{"formula": "O3PuV", "sg": "P-1, no. 2", "xc": "r2SCAN+U", "electron mass (along c) [m_e]": 4.3}